HfSSe (space group R3m), substitutional bromine impurity at the selenium site (site 2 of 2), 1-in-8 replacement / PBEsol (remark: doubtful: it includes the strain energy of another functional's geometry) / substitution energy -0.48 eV
epsilon-TiO, (10-10)-oriented surface, 11.6 Å thick layer / MACE-MPA-0 (machine-learned potential) / surface energy σ 1.14 J m-2
TaP (space group P-6m2), (11-20)-oriented surface, 6.6 Å thick layer / PBEsol / work function 4.24 eV
AlGaSb2 (space group P3m1), neutral antimony monovacancy (site 2 of 6), 36-site supercell / PBEsol / theoretical E_LUMO − E_HOMO 0.000 eV